Ti4Nb3Rh (space group Pmmm); r²SCAN; maximum integrated spin magnetization within an atomic sphere 0.60 Bohr magnetons
cubic ordered Ba0.5Sr0.5Mg (space group Fm-3m); r²SCAN; ε″ (interband, 0.5 eV) 70; ε″ (interband, 0.75 eV) 29; ε″ (interband, 1 eV) 12; ε″ (interband, 1.25 eV) 11; ε″ (interband, 1.5 eV) 11; ε″ (interband, 2 eV) 13